DFT results

- chalcopyrite MgSnSb$_{2}$, (1 1 0) facet, film thickness 9.2 Å: GGA-PBEsol electron affinity 4.42 eV
- Fe$_{4}$ZnGa (space group C2/m, monoclinic), (1 1 0) facet, film thickness 7.0 Å: GGA-PBEsol magnetic moment 1.47 μ_B/atom
- TaCrGa (space group C2/m), Fe substituting for Cr, 1 in 12: r2SCAN+rVV10 (remark: doubtful) mean density of states in a window of roughly ±0.4 eV centred on E$_{F}$ 0.686 states/eV per atom, near-E$_{F}$ spin polarization 1.28 %, cell spin magnetic moment 4.303 μ_B, largest local magnetic moment (spin contribution) 2.400 μ_B
- LaScPd$_{5}$PtSi (space group Cm, monoclinic): GGA-PBEsol formation energy from the elements -0.86 eV per atom
- 4Hb-TaS2 (space group P63/mmc), Au substituting for Ta (site 1 of 2), 1 in 12: r2SCAN+D3(BJ) substitutional energy 4.89 eV
- LaCoGa$_{6}$ (space group P4/mmm, tetragonal), neutral La-on-Co antisite defect, 32-atom supercell, referenced to the pure elements: GGA-PBEsol ΔE$_{f}$ 3.71 eV
- RuCu$_{2}$O$_{5}$ (space group C2/m, monoclinic), neutral Cu-on-Ru antisite defect, 32-atom supercell, referenced to the pure elements: SevenNet-0 (machine-learned potential) ΔE$_{f}$ 3.13 eV
- Sr$_{3}$CaFe$_{4}$O$_{12}$ (space group P4/mmm, tetragonal), neutral O-site vacancy (site 2 of 3), 40-atom simulation cell: GGA-PBEsol (remark: doubtful) cell spin magnetic moment 27.04 μ_B
- BiGaO$_{3}$ (space group P2$_{1}$/c, monoclinic), (0 0 1) facet, film thickness 11.3 Å: r2SCAN+rVV10 calculated band-gap energy 3.30 eV
- CsZnI$_{3}$ (space group C2/m, monoclinic): HSE volume 47.4 Å^3/atom
- La$_{2}$Cu$_{3}$Ga$_{4}$Al (space group P-4m2, tetragonal), neutral Cu-site vacancy (4-fold site), 30-atom supercell, referenced to the pure elements: GGA-PBEsol ΔE$_{f}$ 1.26 eV
- ordered ScSe$_{0.5}$S$_{0.5}$ (space group P6$_{3}$/mmc, hexagonal), P-on-Se substitution, sublattice concentration 1/8: r²SCAN substitutional energy 0.34 eV
- HfCuAl$_{5}$ (space group P4/mmm, tetragonal), neutral B interstitial defect, 28-atom simulation cell: r²SCAN mean density of states in a window of roughly ±0.4 eV centred on E$_{F}$ 0.385 states/eV per atom
- trigonal In₃TeSeS (space group P3m1): GW (G0W0@r2SCAN) calculated widest gap in the density of states around E$_{F}$ 1.143 eV, calculated E$_{gap}$ (HOMO-LUMO) 1.143 eV
- europium hydride bromide (space group P4/nmm, tetragonal), (1 0 0) facet, film thickness 10.1 Å: TASK largest local magnetic moment (spin contribution) 6.639 μ_B
- Al$_{2}$PBi (space group I-42d, tetragonal): HSE calculated widest gap in the density of states around E$_{F}$ 1.462 eV, calculated E$_{gap}$ (HOMO-LUMO) 1.462 eV
- Ba$_{2}$Ag$_{4}$Bi$_{3}$Sb (space group C222, orthorhombic), Mn-on-Bi substitution (5-fold site), sublattice concentration 1/9: LDA (remark: doubtful: it includes the strain energy of another functional's geometry) substitutional energy 2.78 eV
- Cu2O3 (space group Fdd2), Zn substituting for Cu, 1 in 12: GGA-PBEsol cell spin magnetic moment 1 μ_B, largest local magnetic moment (spin contribution) 0.322 μ_B
- Ti$_{4}$Ru (space group R-3m, rhombohedral), (10-10) facet, film thickness 8.9 Å: HSE03 calculated band-gap energy 0.00 eV
- CaAg$_{2}$GeF$_{8}$ (space group Cmmm, orthorhombic), (0 1 0) facet, film thickness 11.4 Å: r2SCAN+SOC E$_{vac}$ − E$_{VBM}$ 6.48 eV
- spinel zinc gallium oxide, Se-on-Ga substitution, sublattice concentration 1/8: GGA-PBEsol cell spin magnetic moment 1 μ_B, largest local magnetic moment (spin contribution) 0.336 μ_B
- Au$_{3}$Ag$_{8}$ (space group C2/m, monoclinic), (1 0 0) facet, film thickness 13.1 Å: r2SCAN+SOC (remark: doubtful: it includes the strain energy of another functional's geometry) surface energy 1.12 J/m²
- Sr$_{4}$YSe$_{5}$ (space group I4/m, tetragonal): optB88-vdW mean density of states in a window of roughly ±0.4 eV centred on E$_{F}$ 0.273 states/eV per atom
- Mg$_{2}$ZnSi (space group Amm2, orthorhombic), (0 1 0) facet, film thickness 7.8 Å: GGA-PBEsol surface energy 0.95 J/m²
- ordered Ge$_{2.5}$Si$_{1.5}$C$_{3}$ (space group P1, triclinic), neutral Si-on-C antisite defect (site 4 of 6), 28-atom supercell, referenced to the pure elements: GGA-PBEsol ΔE$_{f}$ 1.36 eV
- Zr$_{4}$O (space group Pm-3m, cubic), C-on-O substitution, sublattice concentration 1/7: BEEF-vdW (remark: doubtful: it includes the strain energy of another functional's geometry) substitutional energy 3.69 eV
- Ti4RuAlN2 (space group P-6m2), (11-20) surface, 5.9 Å film: r2SCAN+SOC (remark: doubtful: it includes the strain energy of another functional's geometry) surface energy 2.42 J/m²
- Fe$_{8}$Ir (space group I4/mmm, tetragonal), (1 1 0) facet, film thickness 12.1 Å: vdW-DF-C09 E$_{vac}$ − E$_{F}$ 4.57 eV
- BaSO4 (space group Pnma), (001) surface, 7.1 Å film: vdW-DF3-opt2 calculated minimum vertical band gap 4.910 eV
- CrSeI (space group P2$_{1}$/m, monoclinic), S-on-Se substitution, sublattice concentration 1/8: LAK cell spin magnetic moment 24 μ_B, largest local magnetic moment (spin contribution) 3.218 μ_B
- ScAgZnAl (space group F-43m, cubic), (1 1 0) facet, film thickness 9.1 Å: LDA (remark: doubtful: it includes the strain energy of another functional's geometry) surface energy 1.45 J/m²
- ScTiN (space group Pnma): r2SCAN+D3(BJ) formation energy from the elements -1.42 eV per atom